First-principles data

Q: What does ωB97M-V/SMD//B3LYP-D4 with no outer waters give for aqueous [VF3(OH)(H2O)2] (distorted octahedral, doublet)?
A: The intrinsic atomic orbital charge on V is 1.65 e, the mean intrinsic atomic orbital charge per F ligand is -0.53 e, the intrinsic atomic orbital charge on the hydroxide ligand is -0.35 e, the mean intrinsic atomic orbital charge per water ligand is 0.14 e, the intrinsic atomic orbital charge on the most positive H is 0.440 e and the spin population on V is 0.99.

Task: estimate the ωB97M-V/SMD//B3LYP-D4 with no outer waters result for the water-solvated [VO₂(H₂PO₄)(H₂O)₃] complex (distorted octahedral, singlet, ligand bound by 1 phosphoryl O, protonated at phosphoryl O ×2; ligand, in any protonation state: phosphate).
Answer: intrinsic atomic orbital charge on V 1.40 e, intrinsic atomic orbital charge on the H2PO4 ligand -0.59 e, mean intrinsic atomic orbital charge per oxo ligand -0.58 e, mean intrinsic atomic orbital charge per water ligand 0.12 e and intrinsic atomic orbital charge on the most positive H 0.448 e

Task: estimate the ωB97M-V/SMD//B3LYP-D4 with no outer waters result for [VO(C₂HO₄)(OH)(H₂O)₂]+ in water (distorted octahedral, singlet, ligand bound by 2 carboxyl O, protonated at carboxyl O; ligand, in any protonation state: oxalate).
Answer: intrinsic atomic orbital charge on V 1.50 e, intrinsic atomic orbital charge on the oxalate ligand -0.37 e, intrinsic atomic orbital charge on the hydroxide ligand -0.19 e, mean intrinsic atomic orbital charge per water ligand 0.19 e, intrinsic atomic orbital charge on the oxo ligand -0.32 e and intrinsic atomic orbital charge on the most positive H 0.462 e

Q: What does ωB97M-V/SMD//B3LYP-D4 with no outer waters give for the water-solvated [VO(C₂H₃O₂)(OH)₂(H₂O)] complex (distorted octahedral, singlet, ligand bound by 2 carboxyl O; ligand, in any protonation state: acetate)?
A: The intrinsic atomic orbital charge on V is 1.48 e, the intrinsic atomic orbital charge on the acetate ligand is -0.50 e, the mean intrinsic atomic orbital charge per hydroxide ligand is -0.33 e, the intrinsic atomic orbital charge on the water ligand is 0.09 e, the intrinsic atomic orbital charge on the oxo ligand is -0.42 e and the intrinsic atomic orbital charge on the most positive H is 0.425 e.

Q: What does ωB97M-V/SMD//B3LYP-D4 with no outer waters give for the water-solvated [VCl₂(H₂O)₄] complex (octahedral, S = 3/2)?
A: The intrinsic atomic orbital charge on V is 1.04 e, the mean intrinsic atomic orbital charge per Cl ligand is -0.76 e, the mean intrinsic atomic orbital charge per water ligand is 0.12 e, the intrinsic atomic orbital charge on the most positive H is 0.428 e and the spin population on V is 2.94.

Q: What does ωB97M-V/SMD//B3LYP-D4 with no outer waters give for [VF(OH)(H₂O)₄]+ in water (octahedral, S = 1)?
A: The intrinsic atomic orbital charge on V is 1.48 e, the intrinsic atomic orbital charge on the F ligand is -0.63 e, the mean intrinsic atomic orbital charge per water ligand is 0.16 e, the intrinsic atomic orbital charge on the hydroxide ligand is -0.48 e, the intrinsic atomic orbital charge on the most positive H is 0.441 e and the spin population on V is 1.98.

Task: estimate the ωB97M-V/SMD//B3LYP-D4 with no outer waters result for aqueous [VF7]²⁻ (pentagonal bipyramidal, singlet).
Answer: intrinsic atomic orbital charge on V 1.80 e and mean intrinsic atomic orbital charge per F ligand -0.54 e

Q: What does ωB97M-V/SMD//B3LYP-D4 with no outer waters give for aqueous [VF2(H2O)4] (octahedral, quartet)?
A: The intrinsic atomic orbital charge on V is 1.15 e, the mean intrinsic atomic orbital charge per F ligand is -0.80 e, the mean intrinsic atomic orbital charge per water ligand is 0.11 e, the intrinsic atomic orbital charge on the most positive H is 0.428 e and the spin population on V is 2.91.

Task: estimate the ωB97M-V/SMD//B3LYP-D4 with no outer waters result for aqueous [VF4(H2O)2] (octahedral, doublet).
Answer: intrinsic atomic orbital charge on V 1.71 e, mean intrinsic atomic orbital charge per F ligand -0.51 e, mean intrinsic atomic orbital charge per water ligand 0.16 e, intrinsic atomic orbital charge on the most positive H 0.441 e and spin population on V 0.96

Q: What does ωB97M-V/SMD//B3LYP-D4 with no outer waters give for aqueous [VOCl(OH)(H2O)2] (distorted trigonal bipyramidal, doublet)?
A: The intrinsic atomic orbital charge on V is 1.35 e, the intrinsic atomic orbital charge on the Cl ligand is -0.62 e, the intrinsic atomic orbital charge on the oxo ligand is -0.59 e, the mean intrinsic atomic orbital charge per water ligand is 0.19 e, the intrinsic atomic orbital charge on the hydroxide ligand is -0.52 e and the intrinsic atomic orbital charge on the most positive H is 0.445 e.

Q: What does ωB97M-V/SMD//B3LYP-D4 with no outer waters give for aqueous [VOF2(OH)(H2O)]⁻ (distorted trigonal bipyramidal, doublet)?
A: The intrinsic atomic orbital charge on V is 1.48 e, the mean intrinsic atomic orbital charge per F ligand is -0.67 e, the intrinsic atomic orbital charge on the water ligand is 0.15 e, the intrinsic atomic orbital charge on the hydroxide ligand is -0.57 e, the intrinsic atomic orbital charge on the oxo ligand is -0.71 e and the intrinsic atomic orbital charge on the most positive H is 0.434 e.

Q: What does ωB97M-V/SMD//B3LYP-D4 with no outer waters give for aqueous [VO(H2O2)(O2)(H2O)3]⁺ (distorted pentagonal bipyramidal, singlet, ligand bound by 2 O and 1 OH, protonated at O and coordinated O; ligand, in any protonation state: peroxide)?
A: The intrinsic atomic orbital charge on V is 1.41 e, the intrinsic atomic orbital charge on the H2O2 ligand is 0.19 e, the intrinsic atomic orbital charge on the O2 ligand is -0.71 e, the mean intrinsic atomic orbital charge per water ligand is 0.18 e, the intrinsic atomic orbital charge on the oxo ligand is -0.43 e and the intrinsic atomic orbital charge on the most positive H is 0.454 e.